Calculated properties

[r²SCAN] orthorhombic GaCdON (Pmc2₁) (remark: without scattering by electrons): aa component of the lattice thermal conductivity tensor at 300 K (BTE with r2SCAN force constants) = 23.10 W m-1 K-1, lattice thermal conductivity along the b axis at 300 K (BTE, r2SCAN) = 12.25 W m-1 K-1, c-axis κ_lat at 300 K from first-principles Boltzmann transport (r²SCAN) = 17.96 W m-1 K-1, κL (avg., isotopically pure, 300 K, r2SCAN-BTE) = 18.38 W m-1 K-1, max. principal κL (300 K, BTE, r2SCAN) = 23.10 W m-1 K-1
[r²SCAN+rVV10] rhombohedral Bi₂Te₃ (R-3m): aa component of the lattice thermal conductivity tensor at 300 K (BTE with r2SCAN force constants) = 2.20 W m-1 K-1, lattice thermal conductivity along the b axis at 300 K (BTE, r2SCAN) = 2.20 W m-1 K-1, c-axis κ_lat at 300 K from first-principles Boltzmann transport (r²SCAN) = 0.75 W m-1 K-1, MFP below which phonons contribute 50% of κ_lat at 300 K (r²SCAN, BTE) = 23.5 nm, κL (avg., isotopically pure, 300 K, r2SCAN-BTE) = 1.72 W m-1 K-1, Γ_4ph/Γ_total of heat-carrying phonons at 300 K (r2SCAN, BTE) = 8.8 % [measured: thermal conductivity = 1.5 W/(m K) (rhombohedral, in the basal plane, approximate value), thermal conductivity = 1.29 W/(m K) (single crystal, along c)]
[r²SCAN] orthorhombic ZnSr₂S₃ (Pnma): aa component of the lattice thermal conductivity tensor at 300 K (BTE with r2SCAN force constants) = 1.66 W m-1 K-1, lattice thermal conductivity along the b axis at 300 K (BTE, r2SCAN) = 3.01 W m-1 K-1, c-axis κ_lat at 300 K from first-principles Boltzmann transport (r²SCAN) = 1.46 W m-1 K-1, MFP below which phonons contribute 50% of κ_lat at 300 K (r²SCAN, BTE) = 19.7 nm, κL (avg., isotopically pure, 300 K, r2SCAN-BTE) = 2.06 W m-1 K-1, Γ_4ph/Γ_total of heat-carrying phonons at 300 K (r2SCAN, BTE) = 7.0 %
[r²SCAN] trigonal Ca₄Sb₂O₉ (P-3c1): aa component of the lattice thermal conductivity tensor at 300 K (BTE with r2SCAN force constants) = 5.64 W m-1 K-1, lattice thermal conductivity along the b axis at 300 K (BTE, r2SCAN) = 5.64 W m-1 K-1, c-axis κ_lat at 300 K from first-principles Boltzmann transport (r²SCAN) = 5.57 W m-1 K-1, MFP below which phonons contribute 50% of κ_lat at 300 K (r²SCAN, BTE) = 43.2 nm, κL (avg., isotopically pure, 300 K, r2SCAN-BTE) = 5.65 W m-1 K-1, Γ_4ph/Γ_total of heat-carrying phonons at 300 K (r2SCAN, BTE) = 3.5 %
[r²SCAN] cubic Pt₃Ce₃Sb₄ (I-43d): aa component of the lattice thermal conductivity tensor at 300 K (BTE with r2SCAN force constants) = 2.23 W m-1 K-1, lattice thermal conductivity along the b axis at 300 K (BTE, r2SCAN) = 2.23 W m-1 K-1, c-axis κ_lat at 300 K from first-principles Boltzmann transport (r²SCAN) = 2.23 W m-1 K-1, MFP below which phonons contribute 50% of κ_lat at 300 K (r²SCAN, BTE) = 58.5 nm, κL (avg., isotopically pure, 300 K, r2SCAN-BTE) = 2.24 W m-1 K-1, Γ_4ph/Γ_total of heat-carrying phonons at 300 K (r2SCAN, BTE) = 4.2 %
[r²SCAN+rVV10] rhombohedral GaHgSbTe (R3m) (remark: without scattering by electrons): aa component of the lattice thermal conductivity tensor at 300 K (BTE with r2SCAN force constants) = 2.13 W m-1 K-1, lattice thermal conductivity along the b axis at 300 K (BTE, r2SCAN) = 2.13 W m-1 K-1, c-axis κ_lat at 300 K from first-principles Boltzmann transport (r²SCAN) = 1.15 W m-1 K-1, κL (avg., isotopically pure, 300 K, r2SCAN-BTE) = 1.82 W m-1 K-1, max. principal κL (300 K, BTE, r2SCAN) = 2.13 W m-1 K-1
[r²SCAN] 4H-SiC: aa component of the lattice thermal conductivity tensor at 300 K (BTE with r2SCAN force constants) = 429.39 W m-1 K-1, lattice thermal conductivity along the b axis at 300 K (BTE, r2SCAN) = 429.39 W m-1 K-1, c-axis κ_lat at 300 K from first-principles Boltzmann transport (r²SCAN) = 341.51 W m-1 K-1, MFP below which phonons contribute 50% of κ_lat at 300 K (r²SCAN, BTE) = 725.4 nm, κL (avg., isotopically pure, 300 K, r2SCAN-BTE) = 451.23 W m-1 K-1, Γ_4ph/Γ_total of heat-carrying phonons at 300 K (r2SCAN, BTE) = 1.1 % [measured: thermal conductivity = 4.8 W/(cm K) (4H, single crystal, 5e+15 carriers per cm³, in the basal plane, 298 K, n-type, steady-state temperature difference), thermal conductivity = 324 W/(m K) (4H, single crystal, along c, 300 K, semi-insulating)]
[r²SCAN] rhombohedral SrMg₂As₂O₈ (R-3): aa component of the lattice thermal conductivity tensor at 300 K (BTE with r2SCAN force constants) = 2.02 W m-1 K-1, lattice thermal conductivity along the b axis at 300 K (BTE, r2SCAN) = 2.02 W m-1 K-1, c-axis κ_lat at 300 K from first-principles Boltzmann transport (r²SCAN) = 1.05 W m-1 K-1, MFP below which phonons contribute 50% of κ_lat at 300 K (r²SCAN, BTE) = 1.5 nm, κL (avg., isotopically pure, 300 K, r2SCAN-BTE) = 1.71 W m-1 K-1, Γ_4ph/Γ_total of heat-carrying phonons at 300 K (r2SCAN, BTE) = 22.5 %